Computed values

* Tl2CdSnTe4 [I-42m]: HSE net magnetization 0.00 μB/atom
* rhombohedral LaAlO3 [R-3c]: r2SCAN+rVV10 net magnetization 0.00 μB/atom
* CoIn24As7Te24 [P1]: r2SCAN+rVV10 (remark: the magnetic order is undecided) net magnetization 0.04 μB/atom
* MgPdAl [Pnma]: r²SCAN net magnetization 0.00 μB/atom
* KCuZrS3 [Cmcm]: r²SCAN net magnetization 0.00 μB/atom
* Sr7MgSn8F48 [Fm-3m]: r2SCAN0 net magnetization 0.00 μB/atom
* fergusonite HoNbO4: r2SCAN+rVV10 (remark: 4f moments left out) net magnetization 0.00 μB/atom
* galena (PbS): r²SCAN net magnetization 0.00 μB/atom
* Hf4BN2 [Cmcm]: r²SCAN net magnetization 0.00 μB/atom
* Pr2N [R-3m]: r²SCAN (remark: 4f moments left out) net magnetization 0.23 μB/atom
* Ga2Ge2O7 [C2/c]: r²SCAN net magnetization 0.00 μB/atom
* K2Pb3I8 [C2/m]: r2SCAN+rVV10 net magnetization 0.00 μB/atom